At the PBEsol level, Zr2VN3 (P-3m1) (remark: doubtful) shows an elastic modulus C33 of 441.3 GPa, an elastic modulus C44 of 199.5 GPa, a Poisson's ratio (Voigt–Reuss–Hill average) of 0.262, a longitudinal sound speed in the polycrystalline material of 8.264 km s⁻¹, a speed of sound (shear waves, polycrystal) of 4.691 km s⁻¹ and a Debye temperature from elastic constants of 705.0 K.

According to PBEsol, the europium telluride(001) surface (Fm-3m) (15.9 Å slab) has a maximum spin magnetic moment on a single atom of 6.628 μB.

According to r2SCAN, N substituting for O in Sr2TiGeO6 (Fm-3m) (1 in 24) has a total spin moment per cell of 1 μB and a maximum spin magnetic moment on a single atom of 0.491 μB.

According to PBEsol, YPt2Si2 (P4/nmm) has a DOS within ~0.4 eV of E_F of 0.456 states/eV per atom.

At the PBE level, HfGeSn2O8 (Immm) shows a m_h* (harmonic average over directions) of 1.662 m0, a Hill shear modulus of 90.68 GPa, a Young's modulus (Voigt–Reuss–Hill average) of 233.5 GPa, a Γ-point frequency of the computational cell's topmost phonon branch of 777.2 1/cm, a ΔH_mix relative to HfSnO4 (Cmmm) and GeSnO4 (Cmmm) of 25.52 meV/atom and a Poisson's ratio (Voigt–Reuss–Hill average) of 0.287.

According to PBEsol, Mg_Zn (site 1 of 5) in HgZn5S3Se3 (P3m1) (1 in every 15 substituted) has a substitution energy E_sub of -0.96 eV.

According to PW91, the (11-20) surface of CdMnSe2 (R3m) (8.6 Å film) has an IP of 4.89 eV.

According to r2SCAN+rVV10, the titanium monosilicide(010) surface (Cmmm) (8.2 Å slab) has a DOS within ~0.2 eV of E_F of 0.751 states/eV per atom.

At the LDA level, SnSi2CGe2 (Imm2) (remark: without LO-TO splitting) shows a highest optical phonon frequency at Γ of 793 1/cm.

At the PW91 level, the (110) surface of hawleyite (cadmium sulphide) (16.7 Å slab) shows an IP of 6.04 eV. Experimentally, CdS (phase not stated) has an ionisation energy of 6.7 eV (single crystal, (110) face, 1x1 surface).

At the PBE level, the chalcopyrite silver aluminium selenide(110) surface (I-42d) (4.3 Å slab) shows a ⟨d_NN⟩ of 2.410 Å, a separation of the film's two opposite outermost atomic planes of 3.368 Å and a closest atom–atom distance of 2.363 Å.

At the AM05 level, SnGeSi4 (Cm) (remark: doubtful: it includes the strain energy of another functional's geometry) shows an E_f of 0.07 eV/atom.